Relaxed structures from a DFT study of Te on As's site at the perfect screw dislocation in GaAs (F-43m)

They can include metastable forms and reference structures, such as a clean host or a free molecule. Learned potentials proposed many of the starting structures, and made any amorphous part.

The defect in the dipole's cell (As287Ga288Te, charge +1), relaxed in r2SCAN:
576
Lattice="21.2493 -19.6576 2.0034 20.655 19.6576 -2.0062 0 0 16.0337" pbc="T T T"
Ga 30.104 10.236 -0.971
As 13.843 9.34 -0.75
As 27.773 9.47 -0.754
Ga 13.838 6.884 -0.678
As 25.462 6.184 -0.56
Ga 16.155 10.174 -0.599
Ga 23.122 10.262 -0.566
As 16.154 12.632 -0.564
Ga 25.429 13.561 -0.592
As 18.509 6.123 -0.505
Ga 20.818 6.965 -0.486
As 20.809 9.421 -0.529
As 23.114 12.719 -0.506
Ga 18.464 13.474 -0.474
Ga 18.538 3.671 -0.36
As 18.441 15.928 -0.327
Ga 20.742 16.785 -0.296
Ga 40.739 0.405 0.023
As 20.665 19.233 -0.032
Ga 5.792 0.482 0.112
As 25.696 -3.656 0.389
Ga 14.122 -2.956 0.381
As 5.69 2.921 0.385
Ga 36.01 3.632 0.431
Ga 28.008 -2.812 0.488
Ga 29.878 0.669 0.466
As 33.69 2.781 0.614
Ga 8.005 3.691 0.62
As 11.853 -3.883 0.693
As 8.009 6.157 0.734
As 30.401 -6.957 0.841
Ga 11.811 -6.297 0.772
Ga 31.283 6.965 0.908
As 10.335 9.393 0.984
As 31.291 9.419 0.984
As 9.459 -6.968 1.12
Ga 10.33 6.931 1.064
Ga 32.714 -6.175 1.2
As 28.933 6.28 1.229
Ga 12.666 10.161 1.208
As 32.7 -3.683 1.3
As 12.727 2.781 1.33
Ga 28.929 3.868 1.32
Ga 26.612 10.285 1.294
As 15.017 6.087 1.372
As 17.324 9.377 1.423
As 24.294 9.457 1.422
As 26.614 12.745 1.364
Ga 14.984 13.442 1.427
Ga 7.042 -2.767 1.527
Ga 15.03 3.63 1.519
As 21.988 6.157 1.526
Ga 17.331 6.92 1.475
Ga 24.297 7.002 1.452
Ga 19.636 10.216 1.475
As 19.626 12.671 1.525
Ga 21.935 13.515 1.522
As 4.74 -3.638 1.585
Ga 35.04 -2.94 1.576
As 26.653 2.912 1.588
As 10.713 -0.57 1.659
As 19.708 2.851 1.681
Ga 22.007 3.702 1.668
As 21.901 15.967 1.68
As 34.926 -0.495 1.947
Ga 12.946 0.366 1.917
Ga 26.578 0.443 1.905
As 17.501 -0.454 2.023
As 24.321 -0.398 1.988
Ga 2.288 0.44 2.003
Ga 19.792 0.404 1.969
Ga 37.25 0.38 2.018
As 6.96 -0.333 2.095
As 20.012 -16.804 2.291
Ga 22.316 -15.951 2.307
As 22.192 -3.693 2.288
Ga 17.569 -2.904 2.274
Ga 24.49 -2.838 2.327
As 22.286 -13.498 2.444
As 19.921 -6.987 2.442
Ga 22.23 -6.146 2.447
As 15.269 -3.752 2.403
As 37.178 2.819 2.388
Ga 4.537 3.729 2.407
Ga 17.635 -12.735 2.491
Ga 24.598 -12.663 2.518
As 17.622 -10.28 2.542
As 24.593 -10.205 2.548
Ga 19.936 -9.442 2.492
Ga 15.28 -6.205 2.538
As 15.317 -13.569 2.59
As 26.908 -6.908 2.607
As 29.259 -3.631 2.617
Ga 10.612 -2.915 2.612
Ga 26.906 -9.366 2.681
As 9.177 3.01 2.722
Ga 12.966 -9.473 2.759
As 12.969 -7.025 2.773
Ga 29.237 -6.108 2.786
Ga 32.474 3.66 2.77
As 32.476 6.118 2.839
Ga 29.987 0.644 3.043
Ga 30.109 10.254 3.041
Ga 9.078 0.605 3.068
As 11.524 6.102 3.136
As 33.923 -7.044 3.198
Ga 8.288 -6.098 3.189
Ga 11.525 3.635 3.23
As 30.12 3.051 3.28
Ga 13.842 6.908 3.334
Ga 27.767 7.03 3.286
As 13.834 9.37 3.263
As 27.778 9.48 3.275
As 8.314 -3.629 3.362
Ga 31.55 -2.921 3.357
Ga 16.153 10.184 3.41
Ga 23.119 10.255 3.443
As 16.147 12.642 3.445
Ga 25.425 13.551 3.409
As 18.502 6.112 3.503
As 25.46 6.194 3.453
Ga 20.812 6.958 3.52
As 20.806 9.413 3.478
As 23.112 12.71 3.5
Ga 18.459 13.481 3.536
As 36.223 -3.759 3.566
Ga 3.546 -2.833 3.648
As 16.217 2.808 3.584
Ga 18.526 3.657 3.65
Ga 25.475 3.742 3.573
Ga 38.527 -2.908 3.694
As 23.177 2.892 3.692
As 18.43 15.936 3.684
Ga 20.732 16.79 3.717
As 27.873 -0.34 3.895
As 38.471 -0.457 3.956
As 3.389 -0.394 3.989
As 20.95 -0.424 4
Ga 16.263 0.37 3.966
Ga 23.221 0.444 3.972
Ga 40.762 0.405 4.004
As 20.647 19.239 3.994
As 13.936 -0.484 4.069
Ga 5.657 0.438 4.074
Ga 33.904 0.389 4.071
As 23.483 -16.771 4.287
Ga 18.837 -15.994 4.328
As 18.735 -3.727 4.293
Ga 21.032 -2.873 4.264
As 31.676 -0.571 4.324
Ga 18.76 -6.18 4.441
As 25.684 -3.642 4.393
Ga 14.078 -2.928 4.389
As 5.711 2.906 4.394
As 18.805 -13.539 4.474
As 25.762 -13.475 4.528
Ga 21.118 -12.696 4.458
As 21.105 -10.24 4.498
Ga 23.42 -9.401 4.535
As 16.452 -7.02 4.528
As 23.408 -6.943 4.476
Ga 27.984 -2.779 4.457
Ga 35.996 3.642 4.457
Ga 14.15 -12.754 4.644
Ga 16.459 -9.473 4.564
Ga 25.722 -6.103 4.566
Ga 28.076 -12.659 4.7
As 14.146 -10.306 4.713
As 28.075 -10.206 4.706
As 11.744 -3.662 4.679
As 33.688 2.796 4.653
Ga 7.999 3.829 4.681
Ga 11.759 -6.145 4.774
As 7.988 6.251 4.757
Ga 30.401 -9.433 4.935
As 30.41 -6.975 4.851
Ga 31.278 6.951 4.912
As 10.339 9.405 4.991
As 31.287 9.408 4.987
As 9.45 -6.942 5.138
Ga 10.334 6.947 5.069
Ga 32.761 -6.306 5.191
As 28.953 6.187 5.247
Ga 12.666 10.169 5.246
As 32.807 -3.887 5.265
Ga 26.598 10.298 5.304
As 12.721 2.731 5.369
Ga 28.933 3.73 5.373
As 15.013 6.069 5.378
As 17.323 9.374 5.428
As 24.288 9.453 5.433
As 26.597 12.747 5.378
Ga 14.984 13.44 5.447
Ga 7.061 -2.81 5.501
Ga 15.028 3.604 5.536
As 21.981 6.159 5.535
Ga 17.326 6.914 5.483
Ga 24.289 6.998 5.464
Ga 19.637 10.215 5.482
As 19.63 12.673 5.529
Ga 21.942 13.519 5.528
As 4.746 -3.654 5.585
Ga 35.076 -2.957 5.585
As 26.63 2.93 5.596
Ga 9.042 0.553 5.673
As 19.706 2.851 5.687
Ga 22.006 3.707 5.673
As 21.913 15.974 5.681
As 35.145 -0.506 5.935
Ga 19.773 0.402 5.949
Ga 26.71 0.492 5.871
As 17.494 -0.462 5.972
As 6.833 -0.39 6.025
As 24.418 -0.381 5.991
Ga 2.286 0.439 6.049
Ga 37.388 0.382 6.018
Ga 12.851 0.326 6.133
As 20.013 -16.807 6.296
Ga 22.316 -15.959 6.31
As 22.203 -3.684 6.304
Ga 17.559 -2.909 6.269
Ga 24.503 -2.825 6.342
As 15.261 -3.761 6.384
As 37.201 2.814 6.389
Ga 4.534 3.728 6.389
As 22.289 -13.504 6.451
Ga 17.635 -12.729 6.503
Ga 24.6 -12.665 6.527
Ga 19.938 -9.437 6.504
As 19.926 -6.982 6.456
Ga 15.277 -6.214 6.534
Ga 22.237 -6.139 6.458
As 15.32 -13.562 6.612
As 17.625 -10.275 6.556
As 24.588 -10.211 6.555
As 26.897 -6.934 6.608
As 29.218 -3.663 6.586
Ga 12.961 -9.478 6.733
Ga 26.906 -9.393 6.682
As 12.959 -7.025 6.721
As 9.171 2.866 6.654
Ga 29.216 -6.124 6.78
Ga 10.61 -3.016 6.826
Ga 32.435 3.656 6.79
As 31.65 -0.596 6.903
As 32.459 6.116 6.853
Ga 30.103 10.239 7.048
Ga 31.554 -3.027 7.145
As 10.697 -0.591 7.084
As 11.508 6.097 7.138
Ga 8.266 -6.105 7.211
Ga 11.48 3.635 7.205
As 33.919 -7.036 7.254
As 30.119 2.902 7.34
Ga 13.839 6.882 7.339
Ga 27.762 7.034 7.261
As 13.844 9.337 7.267
As 27.771 9.476 7.267
As 8.272 -3.649 7.403
Ga 16.155 10.174 7.419
Ga 25.428 13.561 7.427
As 18.509 6.124 7.513
As 25.459 6.187 7.459
Ga 20.817 6.966 7.532
As 20.808 9.421 7.489
Ga 23.121 10.263 7.452
As 16.154 12.632 7.454
As 23.113 12.719 7.512
Ga 18.464 13.473 7.543
As 36.222 -3.763 7.596
Ga 3.562 -2.825 7.65
As 16.24 2.815 7.601
Ga 25.471 3.734 7.609
Ga 38.522 -2.91 7.716
As 23.169 2.89 7.699
Ga 18.537 3.671 7.658
As 18.441 15.928 7.69
Ga 20.742 16.784 7.721
Ga 33.808 0.336 7.851
Ga 23.217 0.441 7.947
As 38.466 -0.462 8.01
As 3.49 -0.382 8.004
As 20.926 -0.42 7.993
As 27.762 -0.396 7.962
Ga 16.426 0.379 7.972
Ga 40.746 0.405 8.038
As 20.667 19.233 7.985
As 14.186 -0.506 8.057
Ga 5.793 0.482 8.129
Ga 29.961 0.579 8.24
As 23.477 -16.768 8.3
Ga 18.846 -15.986 8.337
As 18.72 -3.721 8.299
Ga 21.02 -2.868 8.268
Ga 18.751 -6.176 8.448
As 25.691 -3.661 8.403
Ga 14.122 -2.955 8.399
As 5.69 2.921 8.402
Ga 35.985 3.613 8.446
As 18.811 -13.536 8.481
As 25.765 -13.475 8.54
Ga 21.122 -12.696 8.463
As 21.108 -10.242 8.506
Ga 23.42 -9.405 8.544
As 16.439 -7.014 8.538
As 23.408 -6.95 8.485
Ga 28.001 -2.82 8.479
Ga 16.448 -9.47 8.574
Ga 25.721 -6.117 8.571
As 33.674 2.736 8.621
Ga 8.006 3.691 8.637
Ga 14.133 -12.741 8.655
Ga 28.072 -12.638 8.744
As 14.125 -10.281 8.721
As 28.075 -10.188 8.731
As 11.853 -3.882 8.71
Ga 11.811 -6.296 8.79
As 8.009 6.157 8.751
Ga 30.408 -9.424 8.946
As 30.403 -6.959 8.852
Ga 31.283 6.964 8.925
As 10.335 9.394 8.999
As 31.29 9.418 9.001
As 9.459 -6.965 9.138
Ga 10.33 6.932 9.08
Ga 32.716 -6.178 9.199
As 28.936 6.265 9.239
Ga 12.666 10.161 9.224
As 32.719 -3.696 9.265
As 12.727 2.782 9.347
Ga 28.939 3.848 9.324
Ga 26.611 10.286 9.315
As 15.017 6.088 9.391
As 17.323 9.377 9.441
As 24.293 9.458 9.441
As 26.614 12.745 9.384
Ga 14.981 13.444 9.443
Ga 7.041 -2.767 9.545
Ga 15.03 3.63 9.538
As 21.987 6.158 9.545
Ga 17.33 6.921 9.493
Ga 24.296 7.003 9.471
Ga 19.635 10.217 9.493
As 19.625 12.672 9.543
Ga 21.934 13.515 9.541
As 4.739 -3.638 9.603
Ga 35.043 -2.931 9.59
As 26.658 2.91 9.599
As 10.712 -0.569 9.676
As 19.708 2.851 9.699
Ga 22.007 3.703 9.686
As 21.9 15.967 9.698
As 34.922 -0.482 9.896
Ga 12.945 0.367 9.935
Ga 26.597 0.443 9.92
As 17.501 -0.454 10.042
As 24.334 -0.397 10.002
Ga 2.289 0.439 10.021
Ga 19.791 0.404 9.989
Ga 37.245 0.38 10.009
As 6.959 -0.333 10.113
As 20.012 -16.805 10.308
Ga 22.316 -15.952 10.324
As 22.193 -3.693 10.305
Ga 17.569 -2.904 10.292
Ga 24.492 -2.837 10.342
As 15.269 -3.752 10.421
As 37.174 2.817 10.401
Ga 4.538 3.729 10.423
As 22.285 -13.499 10.461
Ga 17.628 -12.742 10.507
Ga 24.597 -12.665 10.534
Ga 19.933 -9.445 10.509
As 19.921 -6.989 10.459
Ga 22.23 -6.146 10.463
As 15.31 -13.582 10.607
As 17.619 -10.285 10.559
As 24.591 -10.208 10.564
As 26.903 -6.915 10.621
Ga 15.28 -6.205 10.556
As 29.252 -3.652 10.612
Ga 10.612 -2.914 10.629
Ga 26.903 -9.371 10.696
As 9.177 3.01 10.739
Ga 12.966 -9.474 10.776
As 12.969 -7.026 10.79
Ga 29.232 -6.122 10.797
Ga 29.993 0.626 10.845
Ga 32.472 3.644 10.754
As 32.475 6.106 10.853
Ga 9.077 0.606 11.085
Ga 30.109 10.252 11.058
As 33.921 -7.044 11.205
Ga 8.288 -6.098 11.207
Ga 11.525 3.636 11.248
As 11.523 6.104 11.153
Ga 31.557 -2.975 11.295
As 30.126 3.011 11.271
Ga 27.775 7.017 11.299
As 13.832 9.374 11.281
As 27.78 9.47 11.291
As 8.314 -3.628 11.38
Ga 13.841 6.912 11.352
Ga 16.151 10.186 11.427
Ga 25.425 13.551 11.427
As 18.502 6.112 11.521
As 25.463 6.192 11.468
Ga 20.812 6.958 11.538
As 20.806 9.414 11.496
Ga 23.118 10.255 11.461
As 16.144 12.644 11.461
As 23.112 12.71 11.517
As 36.22 -3.754 11.582
As 16.217 2.808 11.602
Ga 25.48 3.739 11.584
Ga 18.456 13.482 11.554
Ga 38.526 -2.906 11.711
Ga 3.546 -2.832 11.666
As 23.181 2.89 11.708
Ga 18.526 3.657 11.667
As 18.427 15.938 11.702
Ga 20.73 16.791 11.734
As 27.92 -0.334 11.893
As 31.709 -0.592 12.046
As 38.464 -0.454 11.959
As 3.388 -0.394 12.008
As 20.958 -0.424 12.016
Ga 16.262 0.37 11.984
Ga 23.232 0.442 11.988
Ga 33.942 0.398 12.032
Ga 40.758 0.405 12.017
As 20.64 19.24 12.011
As 13.935 -0.484 12.086
Ga 5.656 0.438 12.092
As 23.484 -16.771 12.304
Ga 18.833 -15.995 12.343
As 18.737 -3.727 12.31
Ga 21.035 -2.872 12.281
As 25.69 -3.642 12.408
Ga 14.078 -2.928 12.406
Ga 27.989 -2.772 12.444
As 5.711 2.906 12.412
As 18.803 -13.54 12.49
As 25.762 -13.476 12.545
Ga 21.116 -12.697 12.474
As 21.105 -10.241 12.515
As 16.453 -7.022 12.545
As 23.409 -6.943 12.492
Ga 18.761 -6.181 12.457
Ga 35.991 3.639 12.47
Ga 16.458 -9.475 12.58
Ga 23.419 -9.402 12.551
Ga 25.723 -6.105 12.58
Ga 14.145 -12.759 12.657
Ga 28.076 -12.66 12.716
As 14.145 -10.309 12.729
As 28.075 -10.207 12.723
As 11.744 -3.663 12.696
As 33.679 2.792 12.655
Ga 7.999 3.83 12.698
Ga 11.758 -6.146 12.791
As 7.988 6.252 12.775
As 30.407 -6.976 12.867
Ga 31.279 6.943 12.923
Ga 30.401 -9.434 12.952
As 10.338 9.407 13.01
As 31.287 9.402 13.003
Ga 10.334 6.948 13.087
As 9.45 -6.944 13.155
Ga 32.762 -6.312 13.2
As 32.802 -3.886 13.254
As 28.96 6.164 13.258
Ga 12.664 10.177 13.265
Ga 26.6 10.294 13.318
As 12.72 2.731 13.385
Ga 28.945 3.699 13.376
As 15.012 6.07 13.394
As 17.322 9.374 13.444
As 24.289 9.451 13.449
As 26.598 12.744 13.394
Ga 7.061 -2.81 13.518
Ga 17.326 6.914 13.5
Ga 24.291 6.995 13.479
Ga 19.636 10.216 13.499
As 19.629 12.673 13.545
Ga 14.981 13.439 13.464
Ga 21.942 13.519 13.545
As 4.746 -3.654 13.602
Ga 35.074 -2.959 13.605
As 26.634 2.926 13.608
Ga 15.027 3.605 13.553
As 21.983 6.158 13.551
Ga 9.042 0.553 13.69
As 19.708 2.85 13.703
Ga 22.008 3.706 13.688
As 21.912 15.975 13.698
As 35.143 -0.496 13.936
Ga 26.739 0.491 13.874
As 17.496 -0.462 13.987
As 6.833 -0.39 14.042
As 24.438 -0.38 14.003
Ga 19.776 0.401 13.963
Ga 37.397 0.382 14.027
Ga 12.85 0.326 14.149
Ga 2.281 0.439 14.067
As 20.012 -16.807 14.31
Ga 22.315 -15.959 14.326
As 22.21 -3.682 14.321
Ga 17.559 -2.909 14.286
As 15.261 -3.762 14.4
Ga 24.511 -2.822 14.359
As 37.203 2.816 14.401
Ga 4.534 3.728 14.406
As 22.287 -13.505 14.467
Ga 17.634 -12.731 14.519
Ga 24.598 -12.667 14.543
Ga 19.938 -9.437 14.52
As 19.928 -6.981 14.472
Ga 22.239 -6.138 14.475
As 15.317 -13.564 14.627
As 17.624 -10.276 14.573
As 24.586 -10.214 14.571
As 26.888 -6.941 14.626
Ga 15.276 -6.215 14.55
As 29.191 -3.681 14.611
Ga 12.96 -9.481 14.749
Ga 26.903 -9.399 14.699
As 12.959 -7.027 14.737
As 9.171 2.866 14.671
Ga 29.206 -6.143 14.801
Ga 10.61 -3.016 14.843
Ga 32.432 3.652 14.804
Te 31.611 -0.546 14.874
As 32.458 6.112 14.869
As 10.696 -0.592 15.101
Ga 8.267 -6.106 15.227
Ga 31.537 -3.185 15.18
Ga 11.48 3.635 15.222
As 11.508 6.097 15.155
As 33.911 -7.024 15.276
Ga 27.766 7.025 15.269
As 8.272 -3.65 15.42
As 30.112 2.907 15.382
As 36.218 -3.761 15.615
As 16.241 2.814 15.617
Ga 25.474 3.731 15.623
Ga 38.52 -2.907 15.734
Ga 3.562 -2.825 15.667
As 23.172 2.889 15.713
Ga 33.976 0.417 15.932
As 38.454 -0.459 16.033
As 3.488 -0.382 16.02
As 20.93 -0.42 16.007
As 27.762 -0.389 15.991
Ga 16.426 0.379 15.987
Ga 23.223 0.44 15.957
As 14.187 -0.507 16.073
As 23.476 -16.768 16.316
As 18.722 -3.721 16.315
Ga 21.022 -2.868 16.283
Ga 18.849 -15.984 16.352
As 18.812 -13.534 16.497
Ga 21.123 -12.695 16.479
As 21.109 -10.241 16.523
As 23.409 -6.948 16.503
Ga 18.751 -6.176 16.464
As 25.765 -13.475 16.557
Ga 16.448 -9.47 16.59
Ga 23.421 -9.403 16.562
As 16.44 -7.014 16.554
Ga 25.722 -6.113 16.592
Ga 14.133 -12.743 16.669
As 14.125 -10.282 16.737
As 28.075 -10.188 16.749
Ga 28.072 -12.638 16.761
Ga 30.408 -9.424 16.966
